Calculated properties

gaseous InCl(NMe2)2, name: chlorobis(dimethylamido)indium | ωB97M-V//ωB97X-D3(BJ) | ΔE_relax (cation, neutral geometry → cation geometry): -0.41 eV
gaseous CoCp(CO)(NH3), name: ammine(carbonyl)(cyclopentadienyl)cobalt | ωB97M-V//ωB97X-D3(BJ) (remark: a ground state's spin is unsure) | ΔE_relax (cation, neutral geometry → cation geometry): -0.56 eV
gaseous FeCp(SiH3)(CO), name: carbonyl(cyclopentadienyl)(silyl)iron | ωB97M-V//ωB97X-D3(BJ) (remark: a ground state's spin is unsure) | energy change on relaxation and rearrangement of the cation after vertical ionization: -1.06 eV
gaseous Cu(acac)(N2), name: (acetylacetonato)(dinitrogen)copper | ωB97M-V//ωB97X-D3(BJ) | ΔE_relax (cation, neutral geometry → cation geometry): -0.34 eV